Simulation summary

PBEsol predicts that Al2AsSb in R3m (remark: doubtful: it includes the strain energy of another functional's geometry) has an enthalpy of formation of -0.24 eV/atom. LDA gives ordered In0.5Ga0.5S0.25Se0.75 in P3m1 an enthalpy of formation of -0.51 eV/atom.